Calculated properties

We ran r²SCAN+rVV10//rev-vdW-DF2 on the reaction Ru(CH3C(CH2)CHC(CH2)CH2)(dmpd)* → Ru(dmpd)* + CH3C(CH2)CHC(CH2)CH2* on Ru(10-15) (dmpd: 2,4-dimethylpentadienyl) (remark: the same calculation in rev-vdW-DF2 missed its lab check; only an estimate, as no saddle converged) and found that its activation barrier from the adsorbed reactant is 0.71 eV.